Calculated properties

cubic C(110) with an YF3(101) overlayer, fit 3
functional: r2SCAN+rVV10
shortest interfacial contact distance: 2.61 Å

KZnF3(100) with an In(101) overlayer
functional: r2SCAN+rVV10
shortest interfacial contact distance: 2.69 Å
interfacial dipole: -0.160 eV